First-principles data

| crystal | symmetry | system | theory | remark | ΔEf [eV/atom] |
|---|---|---|---|---|---|
| TiPt2Al3 | P-3m1 | - | DFT (PBEsol) | doubtful: it includes the strain energy of another functional's geometry | -0.54 |
| antiperovskite Cr3GaN | Pm-3m | - | DFT (PBEsol) | - | -0.35 |
| HfTi3AlN3 | P-6m2 | - | DFT (PBEsol) | - | -1.59 |
| CdPtCl6 | R-3m | - | PET-OMat-S (machine-learned potential) | doubtful: it includes the strain energy of another functional's geometry | -0.87 |
| Hg6STe5 | Cm | - | PW91 | doubtful: it includes the strain energy of another functional's geometry | -0.12 |
| Y2CoNi5 | R3m | - | DFT (PBE) | - | -0.35 |
| MoReTe4 | - | two-dimensional (2D) nanosheet | SevenNet-0 (machine-learned potential) | doubtful: it relaxed to a cell whose proportions differ from the given one's by over 8% | -0.24 |
| InGaS2 | P-6m2 | - | MACE-MPA-0+D3(BJ) (machine-learned potential) | - | -0.66 |
| ZrGe2O6 | C222 | - | DFT (PBEsol) | - | -2.18 |
| W3TaS8 | P-6m2 | - | PBE+D3(BJ) | - | -0.99 |
| Ge4Sn | I-4m2 | - | MS2 | - | 0.04 |
| Tm6CoSi2S14 | P3 | - | DFT (PBE) | - | -1.82 |
| AlSi2NbO8 | I-4m2 | - | DFT (PBE) | - | -2.66 |
| KPt2S3 | R-3m | - | DFT (PBEsol) | - | -0.71 |
| TaW2MoS8 | Pmm2 | - | optB88-vdW | - | -1.11 |
| Au3InSb | P2/m | - | PET-OMat-S (machine-learned potential) | - | -0.08 |